Computed values

Al2GaB3N3P3 (P31m)
functional: MACE-MPA-0 (machine-learned potential)
bulk elastic modulus: 118 GPa

ordered In0.5Ga0.5Sb0.5As0.5 (P3m1), (11-20) facet, 4.4 Å thick film
functional: DFT-HSE06
electron affinity χ: 3.4 eV

lithium hydroxide (P4/nmm), with -1% equibiaxial strain applied parallel to (001)
functional: SCAN
computed widest gap in the density of states around EF: 4.920 eV
computed gap between the highest occupied and lowest unoccupied levels: 4.920 eV

lutetium fluoride (P-3m1), (10-10) facet, 10.1 Å thick film
functional: HSE06@PBE
electron affinity χ: 1.9 eV

GaSbSeTe2 (Imm2)
functional: DFT-PBEsol
volume: 27 Å³ per atom

MnCo3 (P4/mmm), (110) facet, 3.9 Å thick film
functional: DFT-PBEsol
magnetic moment: 2.2 μB/atom

Ga4Se3S (P3m1), under +2% of biaxial strain in the (0001) plane
functional: PBE+D3(BJ)
computed widest gap in the density of states around EF: 0.503 eV
computed gap between the highest occupied and lowest unoccupied levels: 0.503 eV

ordered In0.8Ga0.2Sb0.8P0.2 (Imm2)
functional: DFT-PBEsol
volume: 31 Å³ per atom

RuCoSi2 (P2_1), (100) facet, 9.1 Å thick film
functional: DFT-PBEsol
mean nearest-neighbour distance: 2.298 Å
film thickness t from the outermost nuclear positions: 7.933 Å
smallest interatomic separation: 2.279 Å

ordered MoS1.5Se0.5 (P3m1), neutral sulfur-site vacancy (VS) (site 3 of 3), 24-atom supercell, referenced to the pure elements
functional: DFT (LDA)
remark: doubtful: it includes the strain energy of another functional's geometry
ΔEf: 3.5 eV

AlBCO (P3m1), 2D form, 1-layer-thick film
functional: SevenNet-0 (machine-learned potential)
remark: doubtful: it includes the strain energy of another functional's geometry
enthalpy of formation: -1.1 eV per atom

Fe2P-type Pt2Ge (P-62m)
functional: DFT-PBEsol
enthalpy of formation: -0.4 eV per atom